DFT results

According to harmonic transition-state theory on RPBE//rev-vdW-DF2, SiH2Cl2(ads) → SiHCl2(ads) + H(ads) on NbSi2(10-12) (Si termination, F precoverage 16.3 nm⁻²) (slab cell with a surface area of 1.53 nm²) (remark: the layer has a lower arrangement that the search missed; the surface itself rearranges; counts from the reactant's rearranged layer; may include a further rebuilding of the surface; no saddle, and the path may rise further) has a log10 of the reactive sticking probability at 300 °C, assuming no blocking by the layer of -20.3.

At the r2SCAN+rVV10 level, a free-standing (001) film of 6 cation layers cut from antipolar orthorhombic (Pbca) HfO2 (indexed on a 10.0 × 5.2 × 5.0 Å cell, bare, doped with 2 Y for Hf and 1 O vacancy per 52 Å² cell, dopants in the outermost cation layer) (remark: this method missed its lab check; includes a rearrangement of a face with the dopants in the middle) shows an Y segregation energy relative to the slab centre (negative if favourable) of -0.706 eV per Y.

At the r²SCAN level, an O atom (bonded to 1 In, 1 Ga and 2 Zn; 2.81 Å from the defect) at an O vacancy with one H 3.1 Å away (charge -1; as H on metal; the missing O was bonded to 1 Ga and 2 Zn; the metals nearest to the vacant site are Zn at 1.6 Å, Ga at 1.6 Å, Zn at 2.2 Å, Zn at 2.6 Å and In at 3.3 Å) in amorphous In-Ga-Zn oxide (In:Ga:Zn = 2:1:1) (remark: not checked against measurements; a learned potential made the glass; the structure isn't a minimum in HSE06; it may ionize in a larger cell; metals trap two of the electrons, and in HSE06 such forms are almost never as stable as charge +1; without the cell's charged background, about 0.2 eV higher per unit of positive charge; with the core hole its sign may differ) shows an initial-state O 1s core-level binding energy shift relative to the O average in the defect-free film of -0.31 eV and an O 1s binding energy shift without final-state effects, relative to the same atom in the absence of the defect of -0.22 eV.

At the r2SCAN-D4//ωB97X-D3(BJ) level, the homogeneous gas-phase protolytic reaction between SiBrI3 and HI producing SiI4 and HBr shows a ΔH_rxn at 298 K of 9.8 kJ/mol.